Computed values

zinc monoxide, Hf(Zn) center, charge state +2, free-carrier scattering neglected, directionally averaged by HSE06 (partly with r2SCAN force constants) + T-matrix and Boltzmann transport (remark: the same calculation in r2SCAN missed its lab check on dopants that give free carriers; the defect's scattering is probably a little low; the change in the bonds probably reaches beyond the atoms calculated) => defect density threshold for 10% suppression of κph at T = 300 K 6.1e+18 per cm³, defect density threshold for 50% suppression of κph at T = 300 K 1.1e+20 per cm³
4H-carborundum, Mg(Si) center, 4H polytype, quasicubic silicon site, -2 charge state, without phonon-electron scattering, orientational average by PBEsol (partly with r2SCAN force constants) + T-matrix and Boltzmann transport (remark: the same calculation in r2SCAN missed its lab check on dopants that give free carriers; the defect's scattering is probably a little low) => defect density threshold for 10% suppression of κph at T = 300 K 1.6e+19 per cm³, defect density threshold for 50% suppression of κph at T = 300 K 3.2e+20 per cm³
indium monoarsenide, Sn(In) center, charge state +1, free-carrier scattering neglected by HSE06 (partly with r2SCAN force constants) + T-matrix and Boltzmann transport (remark: the same calculation in r2SCAN missed its lab check on dopants that give free carriers; the defect's scattering is probably a little low) => defect density threshold for 10% suppression of κph at T = 300 K 1.5e+20 per cm³
aluminium nitride, Zn(Al) center, charge state -1, free-carrier scattering neglected, directionally averaged by PBEsol (partly with r2SCAN force constants) + T-matrix and Boltzmann transport (remark: the same calculation in r2SCAN missed its lab check on dopants that give free carriers; the defect's scattering is probably a little low) => defect density threshold for 10% suppression of κph at T = 300 K 5.2e+18 per cm³, defect density threshold for 50% suppression of κph at T = 300 K 9.1e+19 per cm³
baddeleyite-type hafnium(IV) oxide, H(i) center, charge state +1, free-carrier scattering neglected, directionally averaged by r2SCAN + T-matrix and Boltzmann transport (remark: this method missed its lab check on dopants that give free carriers; the defect's scattering is probably a little low; the host's anharmonic force constants fit less well than usual) => defect density threshold for 10% suppression of κph at T = 300 K 2.5e+20 per cm³
gallium monoarsenide, Cu(i) center, charge state +1, free-carrier scattering neglected by HSE06 (partly with r2SCAN force constants) + T-matrix and Boltzmann transport (remark: the same calculation in r2SCAN missed its lab check on dopants that give free carriers; the defect's scattering is probably a little low; rough, as it relaxed to another structure than r2SCAN's; that move may be an artifact of one k-point) => defect density threshold for 10% suppression of κph at T = 300 K 4.4e+18 per cm³, defect density threshold for 50% suppression of κph at T = 300 K 1.1e+20 per cm³
diamond (carbon), As(i) center, net charge: +1, unpaired electrons: 2, free-carrier scattering omitted by r2SCAN + T-matrix and Boltzmann transport (remark: this method missed its lab check on dopants that give free carriers; leaves out scattering by the defect's spin or reorientation) => defect density threshold for 10% suppression of κph at T = 300 K 7.7e+17 per cm³, defect density threshold for 50% suppression of κph at T = 300 K 1.1e+19 per cm³
aluminium arsenide, O(As) center, O relaxes away from the ideal site, net defect charge -1, phonon scattering by carriers not included by PBEsol (partly with r2SCAN force constants) + T-matrix and Boltzmann transport (remark: the same calculation in r2SCAN missed its lab check on dopants that give free carriers; the defect's scattering is probably a little low) => defect density threshold for 10% suppression of κph at T = 300 K 4.4e+18 per cm³, defect density threshold for 50% suppression of κph at T = 300 K 5.4e+19 per cm³
β-gallium sesquioxide, C(O) center, O site (CN = 3, 2 tetrahedral Ga neighbors), Q = +4, C off-site after relaxation (≈ interstitial + adjacent vacancy), w/o free-carrier scattering, directional avg. by PBEsol (partly with r2SCAN force constants) + T-matrix and Boltzmann transport (remark: the same calculation in r2SCAN missed its lab check on dopants that give free carriers; the defect's scattering is probably a little low; rough, as an atom is too loosely held to be harmonic) => defect density threshold for 10% suppression of κph at T = 300 K 6.2e+18 per cm³, defect density threshold for 50% suppression of κph at T = 300 K 9e+19 per cm³
zinc-blende GeSi (space group F-43m), Sb on Si's site, ordered model, charge +1, no free-carrier scattering by r2SCAN + T-matrix and Boltzmann transport (remark: this method missed its lab check on dopants that give free carriers; the real, disordered material conducts heat much less well) => defect density threshold for 10% suppression of κph at T = 300 K 2.7e+18 per cm³, defect density threshold for 50% suppression of κph at T = 300 K 5.7e+19 per cm³
cubic boron nitride, W(B) center, net charge: +1, unpaired electrons: 2, free-carrier scattering omitted by PBEsol (partly with r2SCAN force constants) + T-matrix and Boltzmann transport (remark: the same calculation in r2SCAN missed its lab check on dopants that give free carriers; the defect's scattering is probably a little low; leaves out scattering by the defect's spin or reorientation; from a small supercell, whose images affect the defect strongly) => defect density threshold for 10% suppression of κph at T = 300 K 2.5e+18 per cm³, defect density threshold for 50% suppression of κph at T = 300 K 4.3e+19 per cm³
beta-trisilicon tetranitride, P(Si) center, charge state +1, free-carrier scattering neglected, directionally averaged by PBEsol (partly with r2SCAN force constants) + T-matrix and Boltzmann transport (remark: the same calculation in r2SCAN missed its lab check on dopants that give free carriers; the defect's scattering is probably a little low; this method makes the pure crystal's conductivity far too high; a defect's relative effect may be much too large) => defect density threshold for 10% suppression of κph at T = 300 K 1.3e+20 per cm³
α-beryllium monoxide, beryllium vacancies, charge state -2, free-carrier scattering neglected, directionally averaged by r2SCAN + T-matrix and Boltzmann transport (remark: this method missed its lab check on dopants that give free carriers; the defect's scattering is probably a little low; a lower structure may have been missed; this charge state may not be the stable one) => defect density threshold for 10% suppression of κph at T = 300 K 8.3e+18 per cm³, defect density threshold for 50% suppression of κph at T = 300 K 1e+20 per cm³
wurtzite GaN (space group P63mc), Ge on Ga's site, charge +1, no free-carrier scattering, averaged over directions by PBEsol (partly with r2SCAN force constants) + T-matrix and Boltzmann transport (remark: the same calculation in r2SCAN missed its lab check on dopants that give free carriers; the defect's scattering is probably a little low) => defect density threshold for 10% suppression of κph at T = 300 K 9.5e+19 per cm³
cubic boron monoarsenide, O(As) center, q = -1, spin moment 2 μB, O relaxed off-site, without phonon-carrier scattering by HSE06 (partly with r2SCAN force constants) + T-matrix and Boltzmann transport (remark: the same calculation in r2SCAN missed its lab check on dopants that give free carriers; leaves out scattering by the defect's spin or reorientation; from a small supercell, whose images affect the defect strongly) => defect density threshold for 10% suppression of κph at T = 300 K 3.3e+17 per cm³, defect density threshold for 50% suppression of κph at T = 300 K 3.4e+18 per cm³
IGZO (space group R3m), W(Zn) center, ordered cell, q = +4, no phonon-electron scattering, isotropic average by r2SCAN + T-matrix and Boltzmann transport (remark: this method missed its lab check on dopants that give free carriers; the defect's scattering is probably a little low; the real, disordered material conducts heat much less well) => defect density threshold for 10% suppression of κph at T = 300 K 9.9e+18 per cm³, defect density threshold for 50% suppression of κph at T = 300 K 2.1e+20 per cm³